formula & space group & theory & remark & enthalpy of formation [eV atom⁻¹] \\
\hline
AgBi2Se3Cl & P21/m & HSE06 & doubtful: it includes the strain energy of another functional's geometry & -0.46 \\